Calculated properties

InGaZnO4 in a low-density amorphous state at 4.75 g/cm³, Ga atom (bonded to 4 O; 2.96 Å from the defect) at interstitial H (charge -1; as H on metal; nearest metals Zn at 1.6 Å, In at 2.1 Å, Zn at 2.1 Å, Ga at 3.0 Å and In at 3.2 Å); DFT-r2SCAN (remark: not checked against measurements; a learned potential made the glass; usually not the lowest form at this charge; without the cell's charged background, about 0.2 eV higher per unit of positive charge; with the core hole its sign may differ); initial-state Ga 1s binding-energy shift (relative to its element's mean in the defect-free film): -0.23 eV; initial-state Ga 1s binding-energy shift (relative to the same atom without the defect): -0.02 eV